Mg₃NiPd₂Ga₃ [P-62m]; DFT-HSE06 (remark: doubtful: it includes the strain energy of another functional's geometry); formation energy referenced to the P-62m phases of MgPdGa and MgNiGa -25.46 meV per atom